Calculated properties

formula & symmetry & case & theory & remark & result \\
\hline
bixbyite In2O3 & Ia-3, cubic & Sn–O defect pair (Sn_{In}–O_{i}), charge +1, on the In site with 6 O at 2.13 to 2.23 Å & r²SCAN & - & In Bader charge (one atom, 4.0 Å from the defect center) 1.93 e \\
interstitial In atom in hydrogenated amorphous carbon (a-C:H) containing 36 at.% H & - & charge +1, mean over cells & r²SCAN & the glass is a bond-switching model & Bader charge of In at the start of migration 0.72 e; net spin moment at the start of migration 0 Bohr magnetons; distance from In to its nearest atom at the start of migration 2.61 Å; lattice strain energy of the amorphous network before the migration jump 0.11 eV \\
monoclinic InGaZnO4 & P2/m, monoclinic & W–vacancy defect pair (W_{In}–V_{In}), Ga and Zn ordered in rows, charge 0, on the In site with 6 O at 2.15 to 2.21 Å and the In site with 6 O at 2.17 to 2.23 Å, atom: In with 6 O at 2.06 to 2.43 Å, 3.3 Å from the defect & r²SCAN & - & QTAIM atomic charge of In in the ground state 1.94 e; shift in the QTAIM atomic charge of In from its value in the defect-free crystal 0.00 e \\
Si(100)-(2×1), with one H on each dimer atom & - & In atom (bonded to H and 3 Cl) of intact adsorbed InCl3, coverage 0.85 per nm² & r²SCAN on r²SCAN+rVV10 geometries & at best metastable, as a reacted form is lower; less sure, as electrons probably drifted into a level that the hole pulls down & Bader atomic charge q(In) in the core-hole final state, hole charge counted 1.88 e; Bader electron gain ΔN of the adsorbate in response to core ionization (overestimates the transferred charge) 0.28 \\
pristine NiAl (110) facet & - & In atom (bonded to 3 Cl, and to Ni of the surface) of intact adsorbed InCl3, coverage 1.08 per nm² & r²SCAN on r²SCAN+rVV10 geometries & - & atoms-in-molecules (AIM) charge on In in the ground state 1.12 e; Bader atomic charge q(In) in the core-hole final state, hole charge counted 1.25 e; Bader electron gain ΔN of the adsorbate in response to core ionization (overestimates the transferred charge) 0.84 \\
one In atom on free-standing monolayer 1H-MoS2 with Nb in place of one Mo & - & where it lands & r²SCAN+rVV10 & - & q_Bader(In) 0.73 e; site-projected moment of In (Hirshfeld scheme) 0.00 Bohr magnetons; net spin moment 0 Bohr magnetons; d_min(In–S) 2.85 Å \\
hydroxylated α-Al2O3(0001), with 15.3 bridging OH per nm² & - & In atom (in C2H6In; bonded to 2 C, and to 2 O of the surface) of the adsorbed product of the step O-H* + InMe3 → O-InMe2* + CH4, coverage 0.73 per nm² & r²SCAN on r²SCAN+rVV10 geometries & the product may have lower forms & atoms-in-molecules (AIM) charge on In in the ground state 1.48 e; Bader atomic charge q(In) in the core-hole final state, hole charge counted 1.87 e; Bader electron gain ΔN of the adsorbate in response to core ionization (overestimates the transferred charge) 0.23 \\
zinc-blende InP & F-43m & interstitial P, charge +1, atom: In with 3 P at 2.45 to 2.48 Å, part of the defect & r²SCAN & - & QTAIM atomic charge of In in the ground state 0.75 e; shift in the QTAIM atomic charge of In from its value in the defect-free crystal -0.07 e \\